First-principles data

compound  system  theory  VBM depth below vacuum [eV]
Ga4AlN2P3  film, in (11-20) orientation,, about 7 Å thick (on the ordered crystal's own axes), with Sb for the outermost P  TM  5.10